Sb2SeSTe in P2/m by DFT-LDA -> computed width of the largest electronic gap close to EF 0.300 eV, computed E_LUMO − E_HOMO 0.300 eV
CdHgSSe in R3m, neutral F interstitial, 28-atom cell by DFT (PBEsol) -> computed E_LUMO − E_HOMO 0.000 eV
LiC in Immm, P_C defect, 1 of 16 replaced by HSE06 hybrid DFT -> computed width of the largest electronic gap close to EF 2.680 eV, computed E_LUMO − E_HOMO 0.446 eV, cell spin magnetic moment 1 μB, largest on-site spin moment 0.216 μB
rhombohedral Bi2Se3 in R-3m, nanosheet, 3-layer stack by DFT-LDA -> E_vac − E_VBM 5.6 eV
PbSnBa2S4 in P2_1 by DFT-LDA -> hole effective mass (harmonic mean over directions) 0.604 m0, ΔH_mix relative to BaSnS2 (P21/c) and BaPbS2 (P21/c) 3.664 meV atom⁻¹
anatase-type ZrO2(001) surface, 8.0-Å-thick slab by SCAN -> CBM depth below vacuum 2.4 eV; vs expt.: ZrO2 (phase not stated): electron affinity 2.5 eV
AgBiOTe in P4/nmm, (100) surface, 8.1 Å film by DFT (PBEsol) -> surface energy γ 0.5 J m⁻²
PdSe(10-10) surface in P6_3/mmc, 6.6-Å-thick slab by DFT (PBEsol) -> work function φ 5.3 eV